Formula  Symmetry  Case  Theory  Remark  Result
MgZnS2  P-4m2  Ga substituting for Mg, 1 in 8  DFT-LDA  doubtful: it includes the strain energy of another functional's geometry  energy of substitution 2.6 eV
CoPt  -  (001)-oriented film, film thickness ~7 Å  r2SCAN+SOC  -  DOS within ~0.2 eV of EF 1.065 states/eV per atom; largest atomic spin magnetic moment 2.032 μB; max. abs. orbital moment on a single atom 0.076 μB
rhombohedral Y4Ir2Pd  R-3m, no. 166  (0001) slab, 15.6 Å slab  r2SCAN+SOC  -  work function φ 2.5 eV
tetragonal PtAuAl4  P4/mmm, no. 123  neutral aluminum vacancy, 24-atom supercell, referenced to the pure elements  AM05  doubtful: it includes the strain energy of another functional's geometry  formation enthalpy 2.1 eV
BaSrCdAs2  Cmc21  (110) surface, 8.7 Å film  DFT-LDA  -  calculated minimum vertical band gap 0.705 eV
Ba2Sr2Zn  -  (001)-oriented film, ~13 Å thick, indexed on the ordered crystal's axes  HSE12s  -  calculated Eg 0.0 eV
monoclinic Ta2NbNi3Al6  Cm, no. 8  neutral aluminum vacancy (site 4 of 6), supercell of 36 atoms  HISS  -  DOS within ~0.4 eV of EF 0.462 states/eV per atom
trigonal CaH2O2  P-3m1, no. 164  -  RS-DDH  -  calculated widest band gap in the vicinity of the Fermi level 8.052 eV; calculated HOMO-LUMO gap 8.052 eV
hexagonal Sc3Zr3FeBi2  P-62m, no. 189  -  r²SCAN  -  DOS within ~0.4 eV of EF 1.107 states/eV per atom
monoclinic Ge3Te4  C2/m, no. 12  -  PET-OMat-S (machine-learned potential)  -  enthalpy of formation 0.0 eV atom⁻¹
LaPd4Al3  C2/m  -  GGA-PBEsol  -  average volume per atom 17 Å³/atom
orthorhombic Ir6Rh6Ti3Al  Fmm2, no. 42  -  HSE  -  enthalpy of formation -0.8 eV atom⁻¹